Q: What does HSE12s give for Ir2InGa (space group P4/mmm)?
A: The density of electronic states g(E) within roughly 0.2 eV on either side of the Fermi level is 0.255 states/eV per atom and the avg. Fermi velocity vF is 9.153 10⁵ m/s.

Task: estimate the r²SCAN result for MoPtNi2 (space group Pmm2).
Answer: density of electronic states g(E) within roughly 0.2 eV on either side of the Fermi level 1.086 states/eV per atom, avg. Fermi velocity vF 2.705 10⁵ m/s, free-carrier plasma energy averaged over all directions 4.595 eV and mean ρ0 × λ over crystal directions 7.658 10⁻¹⁶ Ω m²

Task: estimate the r²SCAN result for Ga2AlBSb4 (space group P3m1).
Answer: density of electronic states g(E) within roughly 0.2 eV on either side of the Fermi level 0.031 states/eV per atom

Task: estimate the PBEsol result for ZrTi2VN4 (space group #160).
Answer: density of electronic states g(E) within roughly 0.2 eV on either side of the Fermi level 0.488 states/eV per atom, modulus of rigidity (Hill average) 178.6 GPa, VRH Young's modulus 445.9 GPa, C11 509.3 GPa, C12 161.9 GPa and C13 204.7 GPa

Q: What does HSE06 give for Cu2HgPbSe4 (space group #121)?
A: The density of electronic states g(E) within roughly 0.2 eV on either side of the Fermi level is 0.037 states/eV per atom.

Q: What does rVV10 give for Ge2S2SeTe (space group #156)?
A: The density of electronic states g(E) within roughly 0.2 eV on either side of the Fermi level is 0.415 states/eV per atom, the modulus of rigidity (Hill average) is 9.45 GPa, the VRH Young's modulus is 26.23 GPa, the C11 is 85.17 GPa, the C12 is 56.82 GPa and the C13 is 17.19 GPa.

Task: estimate the r²SCAN result for LaAsTe (space group #129).
Answer: density of electronic states g(E) within roughly 0.2 eV on either side of the Fermi level 0.333 states/eV per atom

Task: estimate the rMS-RPBEl result for V5Al (space group #65) (at 20 gigapascals).
Answer: density of electronic states g(E) within roughly 0.2 eV on either side of the Fermi level 0.980 states/eV per atom

Task: estimate the LDA result for Bi2Pt (space group #225).
Answer: density of electronic states g(E) within roughly 0.2 eV on either side of the Fermi level 0.346 states/eV per atom

Task: estimate the r2SCAN+rVV10 result for Co2RhAl (space group P4/mmm).
Answer: density of electronic states g(E) within roughly 0.2 eV on either side of the Fermi level 0.627 states/eV per atom, avg. Fermi velocity vF 3.492 10⁵ m/s, spin polarization near the Fermi level -62.24 % and largest single-site spin moment (m_max) 1.884 Bohr magnetons

Task: estimate the HSE06 result for Ag2CoAl3 (space group #123) (at the lattice parameters of Ir2CoAl3).
Answer: density of electronic states g(E) within roughly 0.2 eV on either side of the Fermi level 0.258 states/eV per atom

Q: What does r2SCAN+rVV10 give for Ta2WMoN4 (space group #25)?
A: The density of electronic states g(E) within roughly 0.2 eV on either side of the Fermi level is 0.384 states/eV per atom.

Q: What does PBEsol give for Lu4Ti2MgZnN2 (space group #139)?
A: The density of electronic states g(E) within roughly 0.2 eV on either side of the Fermi level is 0.847 states/eV per atom, the modulus of rigidity (Hill average) is 72.74 GPa, the VRH Young's modulus is 178.4 GPa, the C11 is 178.6 GPa, the C12 is 56.01 GPa and the C13 is 75.92 GPa.

Task: estimate the AM05 result for MnFe2Si (space group Fm-3m).
Answer: density of electronic states g(E) within roughly 0.2 eV on either side of the Fermi level 1.003 states/eV per atom, avg. Fermi velocity vF 1.346 10⁵ m/s, spin polarization near the Fermi level 97.54 % and largest single-site spin moment (m_max) 2.452 Bohr magnetons

Task: estimate the SCAN result for Sc3Sn (space group #194).
Answer: density of electronic states g(E) within roughly 0.2 eV on either side of the Fermi level 1.663 states/eV per atom

Task: estimate the OFR2 result for NbVAl2 (space group I4/mmm).
Answer: density of electronic states g(E) within roughly 0.2 eV on either side of the Fermi level 0.608 states/eV per atom and avg. Fermi velocity vF 4.552 10⁵ m/s